We ran LDA on wurtzite ZnO alloyed with Cd at 25% of the cation sites ((0001)-oriented film at 0% biaxial strain, single Zn36Cd12O48 special quasirandom structure) (remark: not checked against measurements; the gap is narrow, which makes responses unsure) and found that its c-axis longitudinal acoustic velocity with piezoelectric stiffening is 5.90 km s⁻¹.